Relaxed structures from a DFT study of an ordered monolayer of the amine C12H27N (R-NH2 → RNH2*, R = dodecyl) on bare wurtzite ZnO(10-10)

They can include metastable forms, forms that only their symmetry keeps from distorting, and reference structures, such as a clean host or a free molecule. Many lattices were held, and may come from another functional. Learned potentials proposed many of the starting structures, and made any amorphous part.

A slab (36 C, 81 H, 3 N, 32 O and 32 Zn atoms), relaxed in rev-vdW-DF2 with the first 32 atoms held:
184
Lattice="12.9026 0 0 0 5.1962 0 0 0 48" pbc="T T F"
O 1.611 1.972 1
O 4.837 1.972 1
O 8.062 1.972 1
O 11.288 1.972 1
Zn 1.607 0.163 1.344
Zn 4.833 0.163 1.344
Zn 8.059 0.163 1.344
Zn 11.284 0.163 1.344
Zn 3.224 2.578 1.815
Zn 6.45 2.578 1.815
Zn 9.675 2.578 1.815
Zn 12.901 2.578 1.815
O 3.22 4.541 1.964
O 6.446 4.541 1.964
O 9.671 4.541 1.964
O 12.897 4.541 1.964
O 0.003 1.941 3.765
O 3.228 1.941 3.765
O 6.454 1.941 3.765
O 9.68 1.941 3.765
Zn -0.001 5.179 3.878
Zn 3.225 5.179 3.878
Zn 6.45 5.179 3.878
Zn 9.676 5.179 3.878
Zn 1.616 2.556 4.675
Zn 4.841 2.556 4.675
Zn 8.067 2.556 4.675
Zn 11.293 2.556 4.675
O 1.612 4.53 4.758
O 4.838 4.53 4.758
O 8.064 4.53 4.758
O 11.289 4.53 4.758
O 1.62 1.939 6.606
O 4.798 1.932 6.576
O 8.071 1.939 6.585
O 11.333 1.929 6.579
Zn 1.623 5.147 6.674
Zn 4.814 5.146 6.664
Zn 8.062 5.149 6.662
Zn 11.314 5.142 6.658
Zn 6.413 2.548 7.486
Zn 9.722 2.537 7.502
Zn 0.018 2.53 7.617
Zn 3.217 2.539 7.622
O 0.006 4.523 7.627
O 6.443 4.531 7.603
O 9.685 4.522 7.593
O 3.226 4.532 7.652
O 6.426 1.927 9.387
O 9.718 1.917 9.417
O 3.268 1.937 9.526
O 12.892 1.926 9.517
Zn 6.416 5.135 9.524
Zn 9.697 5.119 9.507
Zn 12.893 5.111 9.54
Zn 3.245 5.126 9.583
Zn 8.069 2.744 9.931
Zn 1.645 2.605 10.449
O 8.066 4.554 10.44
Zn 4.881 2.637 10.451
Zn 11.294 2.614 10.463
O 1.61 4.523 10.492
O 11.283 4.533 10.517
O 4.853 4.559 10.564
H 1.411 0.469 11.643
H 10.9 0.484 11.701
H 5.019 0.615 11.904
H 7.212 0.632 11.964
N 1.341 1.419 12.138
H 9.686 1.562 12.096
H 7.291 2.412 12.143
N 10.703 1.432 12.151
N 5.351 1.566 12.209
H 0.351 1.587 12.334
C 6.8 1.49 12.525
H 4.818 1.901 13.016
H 3.102 3.319 13.136
H 3.015 0.803 13.217
C 2.109 1.409 13.391
H 12.08 3.388 13.434
H 12.049 0.847 13.648
C 11.129 1.453 13.563
C 2.482 2.8 13.895
C 7.156 1.376 14.01
H 1.563 3.411 13.991
H 8.125 0.847 14.088
C 11.387 2.853 14.114
H 7.928 3.382 14.075
H 10.445 3.436 14.103
H 1.546 0.878 14.188
H 10.385 0.937 14.204
H 6.424 0.728 14.531
C 7.293 2.733 14.711
H 6.311 3.244 14.768
H 4.268 4.612 15.112
H 4.108 2.099 15.154
C 3.202 2.732 15.243
H 0.113 4.68 15.447
H 12.873 2.153 15.516
C 11.967 2.79 15.529
C 3.594 4.09 15.82
H 2.693 4.726 15.906
H 8.837 2.023 16.041
H 2.553 2.205 15.972
H 8.936 4.54 16.006
C 7.918 2.639 16.104
C 12.33 4.146 16.134
H 11.252 2.273 16.2
H 11.424 4.777 16.212
C 8.273 3.997 16.71
H 7.241 2.09 16.789
H 7.361 4.618 16.8
H 5.313 0.678 17.105
H 5.176 3.35 17.102
C 4.269 3.98 17.187
H 1.176 0.7 17.416
H 0.985 3.379 17.425
C 0.091 4.026 17.508
C 4.642 0.133 17.799
H 10.017 0.585 17.939
H 3.734 0.759 17.891
H 3.595 3.44 17.882
H 9.865 3.261 17.976
C 0.495 0.173 18.115
C 8.963 3.896 18.07
H 12.504 0.821 18.208
H 12.308 3.501 18.202
C 9.356 0.056 18.655
H 8.454 0.691 18.754
H 8.299 3.368 18.783
H 6.357 1.904 19.098
H 6.223 4.575 19.071
C 5.316 0.008 19.165
H 2.258 1.917 19.4
H 2.071 4.597 19.384
C 1.175 0.044 19.479
C 5.693 1.35 19.791
H 11.114 1.839 19.883
H 4.785 1.975 19.898
H 10.961 4.52 19.911
H 4.644 4.655 19.854
C 10.058 5.152 20.01
C 1.574 1.387 20.092
H 0.677 2.031 20.179
H 0.497 4.708 20.176
C 10.445 1.313 20.594
H 9.541 1.946 20.677
H 9.397 4.621 20.723
H 7.286 0.584 21.041
C 6.38 1.212 21.15
H 7.433 3.101 21.091
H 3.143 0.621 21.371
H 3.298 3.144 21.395
C 2.241 1.256 21.462
H 5.714 0.658 21.84
C 6.762 2.55 21.78
H 12.212 3.092 21.829
H 12.031 0.593 21.887
H 5.858 3.181 21.883
C 11.127 1.228 21.96
H 1.562 0.714 22.149
C 2.624 2.598 22.085
H 1.72 3.23 22.183
C 11.509 2.596 22.526
H 10.612 3.241 22.554
H 10.455 0.713 22.675
H 8.346 1.783 23.036
C 7.443 2.412 23.143
H 8.495 4.324 23.093
H 4.219 1.862 23.348
H 4.308 4.405 23.414
C 3.301 2.469 23.451
H 6.773 1.864 23.832
C 7.822 3.758 23.759
H 0.123 1.88 23.924
C 12.129 2.523 23.92
H 6.929 4.382 23.929
H 2.64 1.904 24.133
C 3.642 3.822 24.073
H 2.732 4.424 24.233
H 12.429 3.519 24.285
H 11.416 2.101 24.647
H 8.335 3.634 24.726
H 4.146 3.71 25.045

A slab (36 C, 81 H, 3 N, 32 O and 32 Zn atoms), relaxed in rev-vdW-DF2 with the first 32 atoms held:
184
Lattice="12.9026 0 0 0 5.1962 0 0 0 48" pbc="T T F"
O 1.611 1.972 1
O 4.837 1.972 1
O 8.062 1.972 1
O 11.288 1.972 1
Zn 1.607 0.163 1.344
Zn 4.833 0.163 1.344
Zn 8.059 0.163 1.344
Zn 11.284 0.163 1.344
Zn 3.224 2.578 1.815
Zn 6.45 2.578 1.815
Zn 9.675 2.578 1.815
Zn 12.901 2.578 1.815
O 3.22 4.541 1.964
O 6.446 4.541 1.964
O 9.671 4.541 1.964
O 12.897 4.541 1.964
O 0.003 1.941 3.765
O 3.228 1.941 3.765
O 6.454 1.941 3.765
O 9.68 1.941 3.765
Zn -0.001 5.179 3.878
Zn 3.225 5.179 3.878
Zn 6.45 5.179 3.878
Zn 9.676 5.179 3.878
Zn 1.616 2.556 4.675
Zn 4.841 2.556 4.675
Zn 8.067 2.556 4.675
Zn 11.293 2.556 4.675
O 1.612 4.53 4.758
O 4.838 4.53 4.758
O 8.064 4.53 4.758
O 11.289 4.53 4.758
O 1.637 1.919 6.574
O 4.857 1.937 6.591
O 8.052 1.935 6.579
O 11.281 1.938 6.593
Zn 1.624 5.132 6.662
Zn 4.858 5.148 6.671
Zn 8.052 5.146 6.673
Zn 11.278 5.147 6.665
Zn 0.032 2.527 7.511
Zn 9.647 2.55 7.535
Zn 3.239 2.526 7.569
Zn 6.457 2.552 7.583
O 3.237 4.514 7.601
O 9.67 4.536 7.636
O 12.899 4.512 7.595
O 6.457 4.542 7.662
O 0.024 1.89 9.418
O 3.234 1.9 9.455
O 6.499 1.949 9.478
O 9.644 1.943 9.46
Zn 0 5.093 9.519
Zn 3.231 5.093 9.517
Zn 6.46 5.146 9.603
Zn 9.664 5.144 9.567
Zn 11.306 2.732 10.001
Zn 4.855 2.647 10.318
Zn 1.635 2.539 10.427
Zn 8.055 2.678 10.446
O 1.611 4.457 10.447
O 11.291 4.546 10.498
O 4.823 4.556 10.525
O 8.08 4.595 10.585
H 1.413 0.37 11.631
H 4.4 0.728 11.872
H 8.612 0.716 11.872
N 1.383 1.322 12.119
H 12.218 1.577 12.061
N 4.842 1.627 12.157
N 8.402 1.657 12.284
H 5.798 1.352 12.395
H 10.172 2.798 12.433
H 2.153 1.34 12.793
C 0.113 1.582 12.824
H 3.376 2.964 12.844
H 7.591 1.5 12.891
H 0.735 3.636 12.95
H 5.615 4.017 13.019
C 9.476 2.265 13.107
C 4.231 2.396 13.253
H 12.767 0.758 13.521
H 8.265 3.988 13.534
H 10.056 1.491 13.645
C 0.173 2.912 13.571
H 12.062 3.327 13.661
C 5.223 3.386 13.84
H 3.851 1.739 14.062
C 8.877 3.26 14.1
H 6.081 2.833 14.266
H 10.568 4.591 14.281
H 3.751 4.819 14.513
H 8.187 2.715 14.777
H 6.021 0.665 14.869
H 1.79 2.332 14.921
C 9.914 3.997 14.948
C 4.592 4.237 14.937
C 0.788 2.803 14.969
H 1.56 4.821 15.103
H 8.652 0.474 15.503
H 10.572 3.264 15.454
H 0.169 2.118 15.582
C 5.586 5.17 15.619
H 4.142 3.575 15.703
C 0.898 4.149 15.683
H 12.808 4.636 15.686
H 6.435 4.574 15.999
C 9.304 4.925 16
H 11.032 1.017 16.165
H 4.131 1.376 16.408
H 6.406 2.408 16.717
H 8.642 4.342 16.671
C 10.357 0.453 16.839
C 4.988 0.775 16.773
H 2.42 3.593 17.124
C 1.408 4.046 17.12
H 2.051 0.913 17.254
H 10.996 4.901 17.347
H 9.135 2.158 17.375
H 4.567 0.073 17.519
C 6.004 1.686 17.455
H 0.768 3.345 17.688
C 1.448 0.196 17.842
H 6.869 1.08 17.783
H 0.426 0.62 17.874
C 9.775 1.409 17.879
H 11.521 2.676 18.012
H 4.562 3.038 18.345
H 9.106 0.849 18.564
H 6.813 4.121 18.564
C 10.847 2.126 18.699
C 5.446 2.447 18.657
H 11.483 1.373 19.205
H 9.651 3.848 19.246
H 3.037 4.909 19.23
C 2.004 0.112 19.263
C 6.476 3.37 19.306
H 5.076 1.722 19.408
H 2.583 2.193 19.418
H 7.376 2.782 19.566
C 10.292 3.094 19.743
H 12.046 4.351 19.839
H 1.421 4.57 19.846
C 2 1.453 19.996
H 0.964 1.846 20.025
H 5.048 4.651 20.309
H 7.281 0.603 20.425
H 9.629 2.543 20.439
C 11.389 3.798 20.539
C 5.966 4.085 20.556
H 12.035 3.036 21.017
H 10.243 0.341 21.141
C 6.998 5.03 21.172
H 5.663 3.331 21.309
H 3.596 1.005 21.381
C 2.55 1.364 21.419
H 7.925 4.468 21.39
C 10.875 4.758 21.611
H 12.664 0.759 21.683
H 3.109 3.442 21.662
H 1.991 0.592 21.98
H 5.582 1.075 22.228
C 2.494 2.685 22.184
H 1.457 3.074 22.165
H 7.828 2.259 22.316
H 10.213 4.212 22.312
C 12.007 0.227 22.395
C 6.513 0.523 22.448
H 12.635 4.637 22.855
C 7.547 1.478 23.043
H 10.915 2.004 23.042
H 6.24 4.949 23.194
H 8.467 0.942 23.325
C 11.529 1.196 23.475
C 2.956 2.566 23.638
H 3.985 2.16 23.663
H 7.164 1.982 23.945
H 3.565 4.642 23.904
H 12.378 1.664 23.999
H 10.914 0.68 24.23
H 2.326 1.822 24.158
C 2.913 3.896 24.387
H 1.89 4.311 24.399
H 3.241 3.788 25.432

A slab (36 C, 81 H, 3 N, 32 O and 32 Zn atoms), relaxed in rev-vdW-DF2 with the first 32 atoms held:
184
Lattice="-6.4513 5.1962 0 -6.4513 -5.1962 0 0 0 48" pbc="T T F"
O -8.066 -3.225 1
O -4.84 -3.225 1
O -8.066 1.972 1
O -4.84 1.971 1
Zn -11.295 0.163 1.344
Zn -8.07 0.163 1.344
Zn -4.844 0.163 1.344
Zn -1.618 0.163 1.344
Zn -6.453 -2.618 1.815
Zn -9.678 2.578 1.815
Zn -6.453 2.578 1.815
Zn -3.227 2.578 1.815
O -9.682 -0.655 1.964
O -6.457 -0.655 1.964
O -3.231 -0.655 1.964
O -6.457 4.541 1.964
O -6.449 -3.255 3.765
O -9.674 1.941 3.765
O -6.449 1.941 3.765
O -3.223 1.941 3.765
Zn -9.678 -0.017 3.878
Zn -6.452 -0.017 3.878
Zn -3.227 -0.017 3.878
Zn -6.452 5.179 3.878
Zn -8.061 -2.64 4.675
Zn -4.836 -2.64 4.675
Zn -8.061 2.556 4.675
Zn -4.836 2.556 4.675
O -11.29 -0.666 4.758
O -8.065 -0.666 4.758
O -4.839 -0.666 4.758
O -1.613 -0.666 4.758
O -8.064 -3.262 6.59
O -4.854 -3.273 6.572
O -8.058 1.936 6.588
O -4.809 1.927 6.582
Zn -11.297 -0.059 6.667
Zn -8.074 -0.053 6.662
Zn -4.836 -0.056 6.666
Zn -1.614 -0.047 6.666
Zn -9.702 2.538 7.514
Zn -6.416 2.531 7.524
Zn -6.453 -2.658 7.566
O -9.684 -0.676 7.615
O -6.456 -0.67 7.604
O -3.223 -0.672 7.629
Zn -3.212 2.532 7.591
O -6.459 4.517 7.63
O -9.691 1.895 9.411
O -6.41 1.911 9.44
O -6.424 -3.283 9.451
Zn -9.669 -0.113 9.542
Zn -6.495 -0.099 9.528
O -3.203 1.935 9.496
Zn -6.445 5.127 9.549
Zn -3.26 -0.053 9.55
Zn -8.058 2.707 9.997
Zn -4.827 -2.588 10.393
Zn -8.017 -2.547 10.381
Zn -4.815 2.594 10.447
O -11.298 -0.68 10.517
O -4.869 -0.679 10.472
O -1.633 -0.669 10.514
O -8.076 -0.64 10.522
H -11.137 0.495 11.675
H -5.223 0.487 11.685
H -1.74 0.624 11.847
N -10.965 1.455 12.117
H -9.025 2.31 12.131
N -7.838 -3.641 12.178
N -5.038 1.415 12.162
H -6.848 -3.814 12.356
H -9.071 0.579 12.522
H -6.936 2.228 12.533
H -4.164 1.256 12.669
C -9.596 1.538 12.685
H -5.175 -3.592 12.884
H -9.367 -2.502 13.035
C -6.069 1.869 13.113
H -5.132 3.792 13.326
C -8.497 -3.087 13.375
H -7.205 -1.364 13.544
H -6.425 1.031 13.747
H -4.665 -1.667 13.891
H -2.994 -1.117 13.878
H -2.417 1.298 14.034
C -5.526 2.995 13.989
C -9.633 1.944 14.149
C -7.63 -2.143 14.207
C -3.684 -1.824 14.38
H -7.391 4.016 14.386
H -8.625 1.842 14.583
H -4.671 2.609 14.573
H -6.783 -2.698 14.662
H -10.274 1.233 14.705
H -9.319 -0.955 14.81
C -6.549 3.582 14.957
C -8.499 -1.512 15.302
H -12.007 0.28 15.275
H -6.975 2.771 15.579
H -7.316 0.25 15.74
H -5.111 0.204 15.696
H -3.397 0.618 15.785
H -8.991 -2.323 15.875
C -3.791 -1.507 15.868
C -5.959 4.643 15.884
C -4.163 -0.065 16.198
H -4.54 -2.184 16.323
C -7.804 -0.577 16.291
H -2.832 -1.754 16.363
H -11.546 -0.982 16.426
H -1.359 0.463 16.351
H -6.996 -1.117 16.821
H -9.631 0.479 16.755
C -0.51 0.003 16.893
H -5.918 -3.34 17.269
C -8.796 0.005 17.303
H -7.392 4.361 17.477
H -5.534 1.934 17.606
C -4.286 0.167 17.702
H -7.719 1.84 17.689
H -3.805 2.275 17.696
C -6.36 -4.171 17.853
H -9.248 -0.823 17.883
H -5.077 -0.495 18.106
C -4.595 1.609 18.093
H -3.348 -0.152 18.196
H -8.196 -3.113 18.287
C -8.202 1.029 18.27
H -11.973 0.562 18.406
H -10.034 2.13 18.609
C -7.371 -3.598 18.845
H -7.397 0.557 18.866
C -9.243 1.643 19.209
H -6.284 -1.775 19.255
H -1.384 0.768 19.414
H -5.946 3.57 19.529
H -10.667 -1.292 19.622
C -4.706 1.801 19.605
H -8.156 3.463 19.625
C -6.761 -2.597 19.824
H -9.745 0.834 19.774
H -5.498 1.134 19.999
C -5.008 3.24 20.016
H -3.765 1.469 20.085
H -8.548 -1.451 20.241
C -8.657 2.655 20.193
H -5.946 -3.087 20.386
H -4.022 -1.415 20.537
C -7.771 -2.003 20.805
H -7.863 2.166 20.791
C -3.238 -1.919 21.134
H -8.301 -2.825 21.327
H -6.556 -0.289 21.318
H -12.809 0.005 21.437
H -2.102 -0.128 21.548
H -11.079 0.338 21.499
C -5.124 3.436 21.527
H -3.752 -2.719 21.702
C -7.138 -1.074 21.839
C -11.868 -0.313 21.919
H -5.924 2.781 21.923
H -4.189 3.101 22.016
C -2.626 -0.921 22.116
H -8.88 0.16 22.16
H -6.403 -1.643 22.44
H -4.4 0.264 22.453
H -1.846 -1.431 22.715
C -8.153 -0.41 22.769
C -3.64 -0.268 23.054
H -8.737 -1.193 23.287
H -6.942 1.323 23.312
C -11.96 -0.091 23.428
H -2.434 1.491 23.515
H -4.186 -1.056 23.608
H -5.751 -4.239 23.67
C -7.511 0.515 23.802
H -11.008 -0.34 23.924
H -6.292 4.472 23.876
C -2.996 0.702 24.044
H -6.809 -0.038 24.448
H -8.267 0.984 24.452
H -2.285 0.182 24.707
H -3.749 1.194 24.679

A slab (24 C, 54 H, 2 N, 24 O and 24 Zn atoms), relaxed in rev-vdW-DF2 with the first 24 atoms held:
128
Lattice="-6.4513 5.1962 0 -3.2257 -5.1962 0 0 0 48" pbc="T T F"
O -4.84 -3.225 1
O -8.066 1.972 1
O -4.84 1.972 1
Zn -8.07 0.163 1.344
Zn -4.844 0.163 1.344
Zn -1.618 0.163 1.344
Zn -3.227 -2.618 1.815
Zn -6.453 2.578 1.815
Zn -3.227 2.578 1.815
O -6.457 -0.655 1.964
O -3.231 -0.655 1.964
O -6.457 4.541 1.964
O -3.223 -3.256 3.765
O -6.449 1.941 3.765
O -3.223 1.941 3.765
Zn -6.452 -0.017 3.878
Zn -3.227 -0.017 3.878
Zn -6.452 5.179 3.878
Zn -4.836 -2.64 4.675
Zn -8.061 2.556 4.675
Zn -4.836 2.556 4.675
O -8.065 -0.666 4.758
O -4.839 -0.666 4.758
O -1.613 -0.666 4.758
O -4.83 -3.258 6.584
O -8.03 1.93 6.583
O -4.857 1.935 6.582
Zn -8.067 -0.053 6.668
Zn -4.849 -0.048 6.667
Zn -1.616 -0.049 6.666
Zn -3.188 -2.66 7.52
Zn -3.245 2.558 7.503
O -6.455 -0.656 7.642
O -3.234 -0.674 7.614
Zn -6.445 2.541 7.609
O -6.456 4.53 7.619
O -3.173 -3.282 9.431
O -3.218 1.915 9.396
Zn -3.203 -0.075 9.539
O -6.43 1.948 9.516
Zn -6.495 -0.04 9.577
Zn -6.482 5.1 9.552
Zn -4.811 -2.478 9.996
Zn -1.596 -2.54 10.442
Zn -4.789 2.616 10.415
O -8.093 -0.668 10.515
O -4.852 -0.665 10.501
O -1.63 -0.623 10.528
H -8.496 0.574 11.754
H -4.68 0.553 11.843
N -4.323 1.499 12.129
H -3.301 1.384 12.156
N -8.296 1.517 12.176
H -3.779 -2.964 12.59
H -7.399 1.392 12.658
H -7.24 -1.241 13.024
H -2.125 -1.148 12.983
C -2.841 -3.17 13.141
H -5.879 2.271 13.292
C -4.817 1.999 13.42
C -2.311 -1.891 13.784
H -3.078 -3.927 13.915
C -4.076 3.252 13.876
H -6.262 -2.207 14.156
H -1.323 -2.12 14.232
H -4.77 1.223 14.208
H -4.18 -1.014 14.449
H -5.813 4.197 14.728
H -2.375 0.701 14.768
C -3.199 -1.299 14.876
H -7.159 0.679 14.851
C -8.023 -1.295 15.057
C -2.542 -0.082 15.535
H -3.408 -2.065 15.65
C -7.322 -0.075 15.645
H -1.533 -0.371 15.89
H -4.945 3.152 15.86
H -6.315 -0.362 16.004
H -9.123 0.832 16.424
H -4.339 0.794 16.376
H -5.709 -2.697 16.548
H -7.295 2.555 16.602
C -3.322 0.51 16.709
C -8.113 0.559 16.789
C -2.637 1.729 17.329
C -7.445 1.793 17.392
H -3.464 -0.268 17.485
H -8.273 -0.196 17.583
H -4.849 -3.755 17.673
H -6.433 1.522 17.75
H -2.802 -2.517 18.183
H -4.425 2.624 18.155
H -5.803 -0.864 18.323
H -0.971 -0.794 18.377
C -1.79 -2.791 18.544
C -3.41 2.341 18.497
C -5.954 -1.631 19.109
C -1.122 -1.563 19.161
H -8.397 1.639 19.329
H -3.559 1.573 19.282
H -4.941 -1.912 19.456
H -6.56 3.357 19.514
H -7.75 -0.741 19.921
H -2.925 -0.678 19.965
H -5.922 0.98 20.107
H -4.311 -4.159 20.165
C -6.737 -1.019 20.271
C -1.913 -0.957 20.32
C -6.064 0.207 20.887
C -1.241 0.265 20.945
H -6.887 -1.787 21.055
H -2.067 -1.729 21.1
H -5.049 -0.067 21.233
H -0.231 -0.017 21.3
H -7.862 1.08 21.706
H -3.04 1.15 21.747
H -6.026 2.822 21.914
H -4.423 -2.315 21.968
C -6.849 0.806 22.055
C -2.032 0.87 22.105
C -4.575 -3.105 22.722
C -6.171 2.031 22.669
H -6.994 0.031 22.831
H -2.188 0.096 22.88
H -3.585 -3.368 23.13
H -5.177 1.774 23.073
H -5.172 -2.675 23.542
H -6.767 2.458 23.491

A slab (24 C, 54 H, 2 N, 24 O and 24 Zn atoms), relaxed in rev-vdW-DF2 with the first 24 atoms held:
128
Lattice="9.677 0 0 0 5.1962 0 0 0 48" pbc="T T F"
O 1.611 1.972 1
O 4.837 1.972 1
O 8.062 1.972 1
Zn 1.607 0.163 1.344
Zn 4.833 0.163 1.344
Zn 8.059 0.163 1.344
Zn 3.224 2.578 1.815
Zn 6.45 2.578 1.815
Zn 9.676 2.578 1.815
O 3.22 4.541 1.964
O 6.446 4.541 1.964
O 9.671 4.541 1.964
O 0.003 1.941 3.765
O 3.228 1.941 3.765
O 6.454 1.941 3.765
Zn -0.001 5.179 3.878
Zn 3.225 5.179 3.878
Zn 6.45 5.179 3.878
Zn 1.616 2.556 4.675
Zn 4.841 2.556 4.675
Zn 8.067 2.556 4.675
O 1.612 4.53 4.758
O 4.838 4.53 4.758
O 8.064 4.53 4.758
O 1.61 1.942 6.588
O 4.876 1.933 6.589
O 8.032 1.934 6.59
Zn 4.86 5.144 6.665
Zn 8.053 5.145 6.666
Zn 1.613 5.153 6.659
Zn 3.258 2.54 7.51
Zn 9.643 2.546 7.52
Zn 6.453 2.536 7.645
O 0.001 4.531 7.61
O 3.231 4.525 7.596
O 6.456 4.529 7.642
O 3.246 1.918 9.419
O 9.65 1.926 9.432
Zn 0.006 5.131 9.532
Zn 3.237 5.12 9.513
O 6.451 1.937 9.552
Zn 6.464 5.126 9.564
Zn 1.613 2.737 10.004
Zn 4.818 2.612 10.475
Zn 8.08 2.615 10.492
O 4.839 4.528 10.487
O 8.085 4.532 10.498
O 1.626 4.555 10.486
H 4.591 0.478 11.638
H 8.292 0.487 11.67
N 4.377 1.409 12.127
H 3.358 1.411 12.249
N 8.353 1.429 12.176
H 0.73 1.902 12.345
H 7.546 1.461 12.804
H 0.701 4.731 12.79
C 9.588 1.524 12.988
H 6.132 4.84 13.097
C 5.054 1.482 13.438
H 5.9 2.192 13.371
C 0.328 0.186 13.603
H 9.434 2.289 13.771
C 5.546 0.114 13.912
H 9.11 4.891 14.032
H 4.672 4.649 14.071
H 4.37 1.923 14.186
H 2.264 0.883 14.303
H 2.352 3.606 14.491
C 1.385 0.336 14.699
H 7.456 3.543 14.828
H 7.251 0.871 15.014
C 6.39 0.195 15.183
C 1.846 4.194 15.283
H 0.983 0.97 15.515
H 0.957 3.602 15.577
C 6.91 4.035 15.658
H 6.054 3.372 15.892
H 5.802 0.666 15.995
H 3.651 4.95 16.219
H 3.771 2.43 16.298
C 2.769 4.34 16.495
H 8.866 2.263 16.58
H 8.692 4.784 16.629
C 7.825 4.14 16.877
C 3.236 3.006 17.079
H 2.355 2.393 17.349
H 2.244 4.918 17.282
C 8.325 2.791 17.391
H 7.458 2.148 17.641
H 7.288 4.664 17.692
H 5.016 3.786 18.038
H 5.17 1.265 18.073
C 4.144 3.157 18.302
H 0.599 1.037 18.356
H 0.429 3.552 18.359
C 9.235 2.916 18.612
C 4.634 1.822 18.867
H 3.763 1.194 19.135
H 3.604 3.714 19.093
C 0.047 1.574 19.153
H 8.852 0.936 19.394
H 8.694 3.458 19.414
H 6.608 0.099 19.839
H 6.413 2.611 19.818
C 5.549 1.971 20.083
H 1.807 2.351 20.143
H 1.985 5.029 20.14
C 0.938 1.71 20.387
C 6.055 0.637 20.634
C 1.429 0.371 20.934
H 5.009 2.514 20.883
H 5.193 5.187 20.888
H 0.382 2.247 21.181
H 0.559 4.927 21.176
H 7.81 1.442 21.608
H 8.029 4.1 21.618
C 6.955 0.788 21.862
H 3.188 1.14 21.927
H 3.348 3.793 21.935
C 2.317 0.504 22.171
C 7.467 4.646 22.394
H 6.396 1.314 22.658
H 6.633 3.999 22.71
C 2.794 4.352 22.708
H 1.76 1.042 22.96
H 1.942 3.725 23.017
H 8.136 4.78 23.26
H 3.459 4.47 23.579

A slab (24 C, 54 H, 2 N, 24 O and 24 Zn atoms), relaxed in rev-vdW-DF2 with the first 24 atoms held:
128
Lattice="9.677 0 0 0 5.1962 0 0 0 48" pbc="T T F"
O 1.611 1.972 1
O 4.837 1.972 1
O 8.062 1.972 1
Zn 1.607 0.163 1.344
Zn 4.833 0.163 1.344
Zn 8.059 0.163 1.344
Zn 3.224 2.578 1.815
Zn 6.45 2.578 1.815
Zn 9.676 2.578 1.815
O 3.22 4.541 1.964
O 6.446 4.541 1.964
O 9.671 4.541 1.964
O 0.003 1.941 3.765
O 3.228 1.941 3.765
O 6.454 1.941 3.765
Zn -0.001 5.179 3.878
Zn 3.225 5.179 3.878
Zn 6.45 5.179 3.878
Zn 1.616 2.556 4.675
Zn 4.841 2.556 4.675
Zn 8.067 2.556 4.675
O 1.612 4.53 4.758
O 4.838 4.53 4.758
O 8.064 4.53 4.758
O 1.592 1.932 6.584
O 4.842 1.94 6.591
O 8.083 1.93 6.581
Zn 1.613 5.143 6.664
Zn 4.842 5.149 6.668
Zn 8.075 5.141 6.666
Zn 3.2 2.545 7.518
Zn 6.481 2.543 7.525
Zn 9.672 2.535 7.601
O 0.006 4.524 7.619
O 3.23 4.53 7.623
O 6.456 4.529 7.622
O 3.199 1.924 9.435
O 6.467 1.923 9.441
O 9.653 1.924 9.492
Zn 0.037 5.116 9.54
Zn 6.482 5.125 9.549
Zn 3.211 5.126 9.56
Zn 4.831 2.742 10.012
Zn 1.581 2.636 10.378
Zn 8.041 2.613 10.461
O 1.623 4.548 10.524
O 8.095 4.527 10.488
O 4.848 4.56 10.502
H 8.325 0.535 11.7
H 2.689 1.056 12.007
H 6.166 0.431 12.118
N 8.002 1.426 12.177
N 1.914 1.692 12.243
H 1.148 1.048 12.477
H 5.694 2.91 12.506
C 6.735 1.037 12.844
H 8.687 1.751 12.865
H 3.039 3.288 12.984
H 0.646 3.981 12.965
C 5.878 2.191 13.331
C 2.256 2.603 13.354
H 4.893 1.764 13.597
H 6.968 0.374 13.699
C 1.06 3.42 13.825
H 2.678 2.046 14.215
H 0.264 2.742 14.194
H 7.323 3.521 14.267
H 5.004 4.57 14.348
C 6.418 2.946 14.546
H 2.255 5.047 14.599
H 9.519 0.599 14.76
C 1.462 4.363 14.96
C 5.366 3.883 15.138
H 6.736 2.221 15.321
H 4.485 3.282 15.436
C 0.314 5.179 15.552
H 1.93 3.773 15.772
H 9.196 4.496 15.909
H 6.723 0.101 16.06
H 4.401 1.092 16.1
C 5.839 4.692 16.342
H 1.588 1.54 16.352
H 8.898 2.381 16.54
C 0.772 0.879 16.703
C 4.752 0.412 16.901
H 6.185 4.004 17.138
H 3.871 5.001 17.186
C 9.341 1.731 17.32
H 1.223 0.246 17.492
H 8.519 1.075 17.666
H 6.083 1.851 17.811
H 3.75 2.818 17.882
C 5.21 1.235 18.102
H 0.996 3.223 18.151
H 8.334 4.144 18.311
C 0.151 2.59 18.486
C 4.12 2.139 18.676
H 5.573 0.554 18.896
H 3.25 1.523 18.975
C 8.74 3.474 19.094
H 0.567 1.931 19.273
H 7.892 2.842 19.418
H 5.46 3.584 19.564
H 3.134 4.545 19.697
C 4.597 2.962 19.872
H 0.41 4.931 19.958
H 7.773 0.704 20.102
C 9.229 4.309 20.277
C 3.519 3.858 20.476
H 4.981 2.279 20.654
H 2.654 3.241 20.788
C 8.145 0.007 20.878
H 9.622 3.635 21.062
H 7.277 4.583 21.169
H 4.874 0.099 21.346
H 2.512 1.046 21.519
C 4.018 4.674 21.669
H 9.492 1.421 21.806
H 7.15 2.412 21.924
C 8.618 0.807 22.092
C 2.937 0.368 22.278
H 4.415 3.986 22.438
C 7.527 1.701 22.679
H 2.107 4.962 22.682
H 8.982 0.106 22.866
H 6.669 1.103 23.027
H 3.331 0.99 23.098
H 7.896 2.287 23.535
